vdW-DF2 predicts that neutral Hᵢ in Nb-Ru compound Nb₄Ru (space group P1̄, no. 2) (supercell of 35 atoms) has a D(E) averaged from about 0.4 eV below to about 0.4 eV above EF of 0.783 states/eV per atom.

DFT (PBEsol) predicts that a neutral Pt-on-Fe antisite (next to 8 Co) in Fe5Co7Pt2 (space group C2/m) (28-atom cell) (remark: doubtful: it relaxed to a cell whose proportions differ from the given one's by over 8%) has a D(E) averaged from about 0.4 eV below to about 0.4 eV above EF of 0.974 states/eV per atom, a degree of spin polarisation around EF of -53.55 %, a total magnetic moment per cell of 49.56 μ_B and a largest single-site spin moment (m_max) of 2.773 μ_B.

MS1 gives neutral Teᵢ in ordered ZnS₀.₂₅Te₀.₇₅ (space group Amm2, no. 38) (pure-element reservoirs, 32-atom supercell) (remark: doubtful: it includes the strain energy of another functional's geometry) a defect formation enthalpy ΔHf of 1.7 eV.

DFT (PBEsol) gives CuCoS₂ (copper cobalt sulfide) (space group P2₁/m, no. 11) an isotropic shear modulus μ (Hill approximation) of 33.75 GPa, a VRH Young's modulus of 92.41 GPa, a highest phonon frequency at q = 0 for the cell used in the calculation of 432.4 cm-1, a Poisson's ratio (Voigt–Reuss–Hill average) of 0.369, an isotropic aggregate VP of 5.703 km s⁻¹ and a polycrystalline transverse sound velocity of 2.599 km s⁻¹.